First-principles data

r²SCAN run on La2MgAlN in P4/mmm finished: density of electronic states at ε_F = 0.26 per eV per atom
r²SCAN run on BaAu₂In₅ in C2/m, no. 12 finished: density of electronic states at ε_F = 0.34 per eV per atom
r2SCAN+rVV10 run on BaAm₂S₄ in Pnma, no. 62 finished: density of electronic states at ε_F = 0.51 per eV per atom
r²SCAN run on Ca₂Au₄Zn₃Al in P4̄m2, no. 115 finished: density of electronic states at ε_F = 0.43 per eV per atom
r²SCAN run on Ba₂Pd₆AuBi in R3̄, no. 148 finished: density of electronic states at ε_F = 0.26 per eV per atom
r²SCAN run on TiCrGeC in P3̄m1, no. 164 finished: density of electronic states at ε_F = 0.37 per eV per atom
r2SCAN+rVV10 run on La₅RuTe₄ in I4/m, no. 87 finished: density of electronic states at ε_F = 0.86 per eV per atom
r²SCAN run on LaPtAl₂Ge in I4mm, no. 107 finished: density of electronic states at ε_F = 0.25 per eV per atom
r²SCAN run on Sr₅Rh₂Zn₅ in C2/m, no. 12 finished: density of electronic states at ε_F = 0.51 per eV per atom
r²SCAN run on SrPt₃In₆ in P2₁/m, no. 11 finished: density of electronic states at ε_F = 0.42 per eV per atom
r²SCAN run on Cu₂InSn in Amm2, no. 38 finished: density of electronic states at ε_F = 0.30 per eV per atom
r²SCAN run on Ca₆Mg₂₃ in Fm3̄m, no. 225 finished: density of electronic states at ε_F = 0.56 per eV per atom
r²SCAN run on Ti₃MoC₄ in R3̄m, no. 166 finished: density of electronic states at ε_F = 0.24 per eV per atom
r²SCAN run on LiEuAs in Pnma, no. 62 finished: density of electronic states at ε_F = 0.13 per eV per atom
r2SCAN+rVV10 run on Cs₂In₂Cl₅ in Imma, no. 74 finished: density of electronic states at ε_F = 0.095 per eV per atom
r²SCAN run on VMnCoIr in Pmmm, no. 47 finished: density of electronic states at ε_F = 0.48 per eV per atom
r²SCAN run on ordered USe₀.₅S₀.₅ in R3̄m, no. 166 finished: density of electronic states at ε_F = 0.57 per eV per atom
r²SCAN run on Ca₂PdZn₃Ga₄ in P4̄m2, no. 115 finished: density of electronic states at ε_F = 0.39 per eV per atom
r²SCAN run on Zr₄MnIr₃ in I4/mmm, no. 139 finished: density of electronic states at ε_F = 0.85 per eV per atom
r²SCAN run on Pd₃Au₂Zn₄ in C2/m, no. 12 finished: density of electronic states at ε_F = 0.27 per eV per atom
r²SCAN run on BaCu₂In₅ in Immm, no. 71 finished: density of electronic states at ε_F = 0.32 per eV per atom
r²SCAN run on Ni₅Pt₆As in Immm, no. 71 finished: density of electronic states at ε_F = 0.86 per eV per atom
r²SCAN run on Sr₃PdGa₃ in C2/m, no. 12 finished: density of electronic states at ε_F = 0.77 per eV per atom
r2SCAN+U run on NiIr₂O₆ in P321, no. 150 finished: density of electronic states at ε_F = 0.45 per eV per atom